DD-PBE0 + transition-state theory with r2SCAN prefactors predicts that interstitial H in amorphous In-Ga-Zn oxide (In:Ga:Zn = 5:1:6) (remark: a learned potential made the glass; the activation energy is too high, to judge by measurements) has a standard deviation over samples of the activation energy of the defect's diffusivity (charge +1, 100 to 400 °C) of 0.11 eV. HISS + transition-state theory with r2SCAN prefactors gives V_O in amorphous In-Ga-Zn-O (In:Ga:Zn = 2:1:3 at. ratio) (remark: a learned potential made the glass; not checked against measurements) a standard deviation over samples of the activation energy of the defect's diffusivity (charge +2, 100 to 400 °C) of 0.32 eV.